Simulation summary

formula, space group, theory, lowest optical phonon at the zone centre (negative if imaginary) [cm⁻¹]
ScCu4P2, R-3m, GGA-PBEsol, 87.77